DFT results

Formula	Case	Method	Result
the product complex of the gas-phase ligand exchange GaF3 + SnCl4 → GaClF2 + SnCl3F	singlet	ωB97X-D3(BJ)	length of the Ga–F bond that is cleaved in the reaction 1.92 angstrom; Mayer bond order of the reaction's scissile Ga–F bond 0.50; length of the Sn–Cl bond that is cleaved in the reaction 4.61 angstrom; Mayer bond order of the reaction's scissile Sn–Cl bond 0.00; d(Ga–Cl) for the bond formed by the reaction 2.10 angstrom; Mayer bond order of the new Ga–Cl bond made by the reaction 1.22
gas-phase reaction GaClF2 + HCl → GaCl2F + HF	-	ωB97X-D3(BJ)	length of the reacting Ga–F bond in the first reactant 1.73 angstrom; Mayer bond order (MBO) of the reactive Ga–F bond in the first reactant 1.05; net charge on the Ga atom in reactant 1 by Hirshfeld partitioning 0.72 e; length of the hydrogen–chlorine bond that reacts in the second reactant 1.28 angstrom; MBO of the reacting H–Cl bond in reactant 2 0.99